Calculated properties

| Formula | Symmetry | System | Method | Remark | Result |
|---|---|---|---|---|---|
| B4ScW2 | Immm, No. 71 | - | BEEF-vdW | - | formation energy from the elements -0.64 eV per atom |
| C4NbSi2W | P3m1, No. 156 | - | BLYP | - | calculated band gap Eg 0.00 eV |
| In4AlAs5 | I-4 | - | HSE06 | - | calculated minimum direct band gap 0.863 eV; mh* (harmonic average over directions) 0.119 mₑ |
| ordered Cs0.5Rb0.5HTe | Pm, No. 6 | - | r2SCAN | - | V/N 37.9 Å³ per atom |
| AsFe4P3Te4 | P1, No. 1 | - | r2SCAN | - | maximum zone-centre vibrational frequency of the computational cell 412.2 cm^-1; ΔE_mix vs. P21/c FePTe and P21/c FeAsTe 5.520 meV per atom |
| CaIn2Te4 | Cccm, No. 66 | - | HSE06 | - | calculated minimum direct band gap 1.897 eV |
| ordered Ge0.25Si0.75 | P-4m2, No. 115 | under biaxial strain of +1.5% in the (001) plane, other dimensions fixed | WC | - | calculated minimum direct band gap 0.494 eV |
| CuV2O6 | P-1 | - | r2SCAN | - | formation energy from the elements -2.12 eV per atom |
| CaGaZn3 | I4mm, No. 107 | - | PET-OMat-S (machine-learned potential) | without LO-TO splitting | highest optical phonon frequency at Γ 201 cm^-1 |
| Cu3Nb | P4/mmm, No. 123 | - | PBEsol | doubtful | phonon-limited resistivity along the c axis at 300 K 30.30 micro-ohm cm |
| AlAs3In4N2 | R3m, No. 160 | cell parameters taken from Ga4AlN2As3 | WC | - | N(E) within ~0.2 eV of EF 0.127 states/eV per atom |
| LaMg2NbO6 | R3, No. 146 | - | r2SCAN+D3(BJ) | doubtful: it includes the strain energy of another functional's geometry | formation energy from the elements -3.19 eV per atom |
| BrCoO6Sr | P312, No. 149 | - | MS2 | - | electron band mass 1.17 mₑ |
| AgAlCu2 | I-4m2, No. 119 | - | LDA (VWN) | - | N(E) within ~0.2 eV of EF 0.309 states/eV per atom; ⟨vF⟩ 9.870 10⁵ m/s |
| Ag2BGaS2Se2 | C2, No. 5 | - | PBEsol | - | formation energy from the elements -0.32 eV per atom |
| ScZrP2 | C2/m | - | r2SCAN+D3(BJ)+SOC | - | N(E) within ~0.4 eV of EF 0.357 states/eV per atom |
| Ca2GeO4 | Fddd, No. 70 | - | PBEsol | - | mh* (harmonic average over directions) 1.559 mₑ; shear modulus (VRH average) 43.06 GPa; E_Hill 112.7 GPa; Poisson's ratio (Hill) 0.309; speed of sound (longitudinal, polycrystalline) 6.465 km/s |
| AsGaPTl | R3m, No. 160 | - | PBEsol+D3(BJ) | doubtful: it includes the strain energy of another functional's geometry | formation energy from the elements 0.03 eV per atom |
| CsCl-type CuPd | - | (111) in-plane biaxial strain of -1% | PBEsol | - | lowest zone-centre optic mode frequency (negative when imaginary) 218.0 cm^-1 |
| Al3Ga2PAs4 | Imm2 | - | r2SCAN | - | density 4.098 g/cc; average nearest-neighbour interatomic distance 2.433 angstrom; unit-cell edge length a 3.982 angstrom; cell parameter along the b axis 3.983 angstrom; unit-cell parameter c 28.15 angstrom; average distance from the Al site to its 4 nearest neighbors 2.441 angstrom |
| AuLa2LiO2Te2 | P-4m2, No. 115 | (001) in-plane biaxial strain of +0.75% | r2SCAN+D3(BJ) | - | V/N 21.5 Å³ per atom |
| Ti3Pt2Ga | P4/mmm | - | optB88-vdW | - | bulk modulus 165 GPa |
| LaRh2GeP | I4mm | - | PBEsol | - | basal-plane ρλ 16.34 10⁻¹⁶ Ω m²; (ρλ)_c 12.28 10⁻¹⁶ Ω m²; Poisson's ratio (Hill) 0.271; speed of sound (longitudinal, polycrystalline) 5.351 km/s; isotropic aggregate VS 3.001 km/s; Debye temperature (elastic) 385.6 K |
| In3Al2GaSb6 | C2/m | - | PBEsol | - | formation energy from the elements 0.01 eV per atom |